HSE06 predicts that Bi2S2Se [Pnma] has a theoretical least direct gap of 1.63 eV.
HSE06 predicts that Li4Mg5Ta2O12 [C2] has a theoretical least direct gap of 5.63 eV.